First-principles data

compound, symmetry, theory, "optical dielectric constant (real part, 633 nm)", imaginary relative permittivity (2nk) at 633 nm
Y2RuZn3, R-3m, DFT-r2SCAN, -1.8, 20
MgGaSn, I4mm, DFT-r2SCAN, -40, 31
Yb2MnS4, Fd-3m, DFT-r2SCAN, 3.7, 2.2
ZrIn2Al, I-4m2, DFT-r2SCAN, 20, 21
DyMn6Ge6, P6/mmm, DFT-r2SCAN, 3.9, 25
Ta2Nb5W5, C2/m, DFT-r2SCAN, -1.9, 23
Sc2Pd9Ag, P4/mmm, DFT-r2SCAN, 9.9, 19
CoZnSb, F-43m, DFT-r2SCAN, -0.74, 18
ScMg2ZrAg2Au2, P-4m2, DFT-r2SCAN, -3.2, 12
Ni9Ge4B2, I-42m, DFT-r2SCAN, -2.8, 21
Ca2Pd5Ga5, Pmmm, DFT-r2SCAN, -9.0, 9.9
Cu15Al4Si, P4/mmm, DFT-r2SCAN, -9.9, 5.6
SrPtSn2Si, I4mm, DFT-r2SCAN, 6.0, 18
AgAl4, I4/mmm, DFT-r2SCAN, -33, 34
EuBe13, Fm-3c, DFT-r2SCAN, -0.10, 18
Y4AsSe3, Cmmm, DFT-r2SCAN, -1.9, 1.7